DFT (PBEsol) predicts that SnGe3O8 (C222) has a mean distance from Ge to its 6 nearest neighbours of 1.912 Å.
r2SCAN meta-GGA gives Ge₂Sb₂SeTe₄ (Cm) a mean distance from Ge to its 6 nearest neighbours of 3.022 Å.